With r²SCAN, we obtain for V2Se3 in #2 an elastic stiffness C45 of 1.8 GPa, an elastic stiffness C46 of 3.5 GPa and an elastic stiffness C56 of -1.3 GPa.